DFT results

compound, case, functional, quadrupole coupling eQVzz/h of ⁶⁹Ga [MHz], net spin on the atom (in its Voronoi cell) [electrons]
beta-Ga2O3, "Fe(Ga)–Li(Ga) pair, charge -1, spin 2, on the Ga site with 4 O at a mean 1.84 Å and the Ga site with 6 O at a mean 2.00 Å, about C1 symmetry, nucleus: Ga with 6 O at 1.93 to 2.07 Å, 3.03 Å from the atom with the most spin", DD-PBE0 on HSE06 geometries, 19.4, 0.007
GaN, "In(Ga)–Li(Ga) pair, charge -1, spin 1/2, about Cs symmetry, nucleus: Ga with 4 N at 1.88 to 1.97 Å, 3.85 Å from the atom with the most spin, mean of 2 alike", r2SCAN on HSE06 geometries, -19.3, -0.001